Computed values

HSE06 on r²SCAN geometries run on amorphous gallium-zinc oxide (1:5 Ga:Zn), O atom (bonded to 1 Ga and 3 Zn; 3.00 Å from the defect) at an O vacancy holding one H (charge +1; as H on metal; the missing O was bonded to 2 Ga and 1 Zn; nearest metals Ga at 1.9 Å, Ga at 2.0 Å, Zn at 2.6 Å, Zn at 3.0 Å and Zn at 3.4 Å) (remark: such values missed their lab check; a learned potential made the glass; the sign means little, as η is near 1) finished: NQCC C_Q for ¹⁷O = -3.54 MHz
r²SCAN run on Mo (Im-3m), cleavage through a sheet of Pd on Mo sites in the (100) plane, 2.52 Pd per nm² or 1 per 4 primitive cells of the plane, neutral cell, cut between atomic planes 1.58 Å apart (remark: r2SCAN probably overstates the clean faces' magnetism) finished: traction at a rigid opening displacement of 0.25 Å = 25.7 GPa, traction at a rigid opening displacement of 0.45 Å = 34.7 GPa, traction at a rigid opening displacement of 0.65 Å = 37.3 GPa, traction at a rigid opening displacement of 0.9 Å = 35.1 GPa, traction at a rigid opening displacement of 1.4 Å = 25.3 GPa, traction at a rigid opening displacement of 2.2 Å = 11.3 GPa
ωB97X-D3(BJ) run on gaseous WHBr(CO)5 finished: dipole moment = 2.55 D
r²SCAN with semicore states run on amorphous indium-zinc oxide (5:1 In:Zn), In atom (bonded to 5 O at 2.03 to 2.36 Å), defect-free, quenched sample 5 (remark: such values missed their lab check, which had only other elements; a learned potential made the glass) finished: quadrupole coupling constant C_Q of ¹¹⁵In = -232 MHz
GGA-PBEsol run on (101)-oriented alpha-cristobalite SiO₂ with 4.9 Q3 Si-OH surface sites per nm², band of the Hf-Cl stretch of Cl bonded to Hf (the higher in wavenumber of 2 such; one mode per cell) at the reacting site after the step O-HfCl3* + N2H4 → O-HfCl2(NHNH2)* + HCl (earlier: HfCl4 binds at O-H and loses Cl as HCl), 1.6 nm² cell (remark: not checked against measurements; another conformer than in r2SCAN+rVV10; the product may have lower forms; less sure, as it couples to atoms that were held) finished: infrared band strength per cell for out-of-plane polarisation = 5.8 km/mol
r²SCAN+rVV10 run on WCl6 adsorbed on bare monoclinic HfO2(-111), coverage 0.76 per nm², intact (remark: at best metastable, as a reacted form is lower in r2SCAN+rVV10; a bond of the surface opens) finished: d_min(Cl_ads-Hf_surf) = 2.56 angstrom, d_min(W_ads-O_surf) = 1.85 angstrom, largest change in W-Cl bond length on adsorption = 0.333 angstrom
r²SCAN+rVV10 run on zinc-blende-type ZnO alloyed with Na and Sc at cation fractions of 8.33% and 8.33%, respectively, stress-free, one quasi-random Zn40Na4Sc4O48 cell finished: Q_Bader(Zn), mean = 1.27 e, Q_Bader(Sc), mean = 2.01 e, Q_Bader(Na), mean = 0.85 e, Q_Bader(O), mean = -1.30 e
a mean-field microkinetic model on optB88-vdW//rev-vdW-DF2 (worse than guessing on published processes) run on thermal atomic layer deposition of Cu on Cu(111) using Cu(hfac)(vtms) followed by H₂O₂, doses: 10 Pa for 2 s then 100 Pa for 10 s, with 5 s purges, hfac: hexafluoroacetylacetonate, vtms: vinyltrimethylsilane, SiC5H12 (remark: this model missed its lab check; a ligand's loss in the gas isn't simulated, so a lack of growth or a window may be false; the model has no sink for the precursor's carbon, so any that stays limits growth; saturation is unsure, as dense layers rebuild the surface; no growth of Cu, with solid C favoured; that may be false, as this functional puts deposition too far uphill) finished: net Cu atom uptake per ALD cycle at 100 °C = 0.00 atoms/nm²
GGA-PBEsol run on calcium-doped HfO₂ in the polar Pca2_1 phase, Ca on 6.25% of cation sites with compensating V_O on 3.12% of O sites, clamped to the polar phase's (001) plane at +2% biaxial strain, in its own lowest orientation, one quasi-random Hf30Ca2O62 cell (remark: not checked against measurements) finished: minimum pseudocubic lattice parameter = 4.971 angstrom, middle pseudocubic lattice parameter = 5.122 angstrom, pseudocubic long-axis length = 5.343 angstrom
DD-RSH-CAM + a hydrogenic model with r²SCAN's band mass run on ordered Ga₀.₂₅Al₀.₇₅P (P4̄3m, #215), lithium in an interstitial position (Liᵢ), an ordered alloy (remark: a lower state may be missing; this method missed its lab check) finished: (+/0) defect level above the top of the valence band = 2.31 eV, (+/0) defect level below the bottom of the conduction band = 0.15 eV
HSE06 on r²SCAN geometries run on amorphous 3:2:1 indium-gallium-zinc oxide, O atom (neighbours Ga at 1.95 Å (which has 3 O), In at 2.14 Å (5 O), In at 2.15 Å (6 O), In at 2.36 Å (6 O); 3.03 Å from the defect) at an O vacancy holding one H (charge +1; as H on metal; the missing O was bonded to 1 In, 1 Ga and 2 Zn; nearest metals Ga at 1.9 Å, Zn at 2.3 Å, In at 2.5 Å, Zn at 2.6 Å and Ga at 3.2 Å) (remark: such values missed their lab check; a learned potential made the glass; includes a lasting rearrangement of the glass; the sign means little, as η is near 1) finished: NQCC C_Q for ¹⁷O = 2.42 MHz, η_Q = 0.97
PBEsol on HSE06 geometries run on h-BN, magnesium on the boron site neighboring hydrogen in an interstitial position (Mg_B–Hᵢ), at the measured lattice, charge +1, spin 1/2, about C1 symmetry finished: spin population summed over all B atoms = 0.05 electrons, spin population summed over all H atoms = 0.01 electrons, spin population summed over all Mg atoms = 0.00 electrons, spin population summed over all N atoms = 0.94 electrons
r²SCAN molecular dynamics run on initially bare Al(110), then modified (added Br: 4.4 per nm²), recoil ejection of AlBr from the surface, kick along the outward normal to the group AlBr as a whole with ligands that it shared with its neighbours, which has 7 Al-Al and 1 Br-Al bonds to the surface and whose Al lies 2.40 Å below the highest atom, 0.90 nm² cell at 0 K, one trajectory after a recoil of 2.917 eV finished: potential energy gained by the system at time 280.56 fs = 2.44 eV
PBEsol ΔSCF on r²SCAN+rVV10 geometries run on Si₀.₅Ge₀.₅(100) with Si–OH and Ge–H on every dimer, alternating sides along the dimer row, C atom (in C4F6; bonded to 2 C and F) of reacted hexafluorobutadiene (inserted into a surface Ge-Si bond), coverage 0.82 per nm² (remark: not checked against measurements; one random arrangement of the alloy; other products may be lower; less sure, as electrons probably drifted into a level that the hole pulls down) finished: C 1s binding energy shift with respect to C bonded to 2 C and F in the free C₄F₆ molecule = -2.05 eV
harmonic transition-state theory on rev-vdW-DF2 run on dissociation of adsorbed CH₃OH to adsorbed CH₃ and OH on the Ru(0001) surface with CH₂CHCH₂ preadsorbed at a coverage of 2.9 nm⁻², 1.02 nm² cell (remark: this method missed its lab check on clean surfaces' barriers; the program warned about an electronic state; a lower path, on which other bonds change too, may exist) finished: log10 of the forward rate constant in s⁻¹ at 200 °C = -4.2, log10 of the forward rate constant in s⁻¹ at 300 °C = -1.3, log10 of the forward rate constant in s⁻¹ at 400 °C = 0.7, common logarithm of the rate constant of the back reaction in s⁻¹ per site, at 300 °C and unit coverages = -8.7, log10 of the reactive sticking coefficient at 300 °C, neglecting site blocking by the layer = -11.6
HSE06+D3(BJ) run on S_O near the interface of monolayer MoS₂ capped with amorphous HfO₂, 5.5 Å into the amorphous HfO2 from interface 2, at a site bonded to 3 Hf (remark: one site in one model; one charge is only metastable; not converged with the cell's size; its depth differs with its charge; this method missed its lab check; includes rebonding) finished: configuration coordinate displacement ΔQ for the +2/+1 transition = 25.6 amu^½ Å
LAK on r²SCAN geometries run on amorphous In-Zn oxide (In:Zn = 2:1), In atom (bonded to 5 O; 3.75 Å from the defect) at an O vacancy holding one H (charge +1; as H on metal; the missing O was bonded to 4 In and 1 Zn; nearest metals Zn at 2.1 Å, In at 2.3 Å, In at 2.3 Å, In at 2.5 Å and In at 2.7 Å) (remark: such values missed their lab check, which had only other elements; a learned potential made the glass) finished: quadrupole coupling constant C_Q of ¹¹⁵In = -213 MHz
RPBE run on a single Au adatom on Ag(110) (remark: the same calculation in r2SCAN+rVV10 missed its lab check on metal adatoms) finished: E_b of the adatom relative to the free atom (negative = bound) = -2.517 eV
LDA on r²SCAN+rVV10 geometries run on shorted FeCAP made of (001)-oriented Pca21 HfO₂ and (111)-oriented, titanium-terminated TiC electrodes, 8 cation planes thick, rock-salt TiC strained to fit the film, abrupt single-domain model, polarization counted from cubic fluorite (remark: not checked against measurements; the film became distorted at an interface) finished: E_⊥ in the film (normal to the film plane, negative if opposing P) = -2.5 MV/cm
r²SCAN with HSE06 band edges run on hexagonal GeO₂, platinum on the germanium site (Pt_Ge) finished: ZPL of the conduction-band-to-defect transition (initial charge state +1) = 3.43 eV, d_FC (electron capture, initial charge state +1) = 1.08 eV, ⟨ħω⟩ (e⁻ capture, initial q = +1) = 67 meV, lower limit of the Huang-Rhys parameter for electron capture at q = +1 = 16.1, classical electron capture barrier for charge state +1 = 1.28 eV, luminescence band width at 300 K for capture of an electron by the defect with charge +1 = 0.68 eV
RPBE on rescaled r²SCAN geometries run on one oxygen atom introduced into the amorphous Hf₄₁Si₁₁N₄₈ structure, in one cell, at the most stable site, with nearby atoms Hf 2.13, Hf 2.18, Hf 2.21, Hf 2.34, Hf 2.35 Å away, without zero-point energy (remark: not checked against measurements; a learned potential made the glass) finished: E_sol (most stable site, per atom, vs. triplet O₂ gas) = -3.77 eV
ωB97X-D3(BJ) run on the reactant complex of the gas-phase ligand exchange NbH3Cp2 + AlCl3 → NbH3CpCl + AlCpCl2, singlet finished: d(Al–C) for the bond formed by the reaction = 3.24 angstrom, Al-C MBO (bond formed on reaction) = 0.03
HSE06 on r²SCAN geometries run on 4H polytype of SiC (P6₃mc) with beryllium substituted for 6.25% of its carbon atoms (3.0×10²¹ dopants per cm³), periodic array of neutral dopants, site beside 4 Si (quasi-cubic), at the undoped r2SCAN lattice, site symmetry 3m, no spin-orbit coupling (remark: not checked against measurements; another form is close in energy, and other methods may prefer it) finished: M_tot per dopant = 0.22 μ_B, Be local moment = 0.05 μ_B, magnetic moment μ_NN on the neighbors of Be = 0.04 μ_B
HSE run on Cu-on-In substitutional defect near the amorphous HfO₂/amorphous In₃GaZn₂O₈ heterointerface, 0.6 Å into the amorphous In3GaZn2O8 from interface 2, at a site bonded to 6 O, Fermi level at the VBM of amorphous In3GaZn2O8, against fcc Cu and tetragonal In (remark: one site in one model; a hybrid's energy for a metal is a doubtful reference; not checked against measurements) finished: formation energy (q = -1) = 4.88 eV, formation energy (q = -2) = 8.40 eV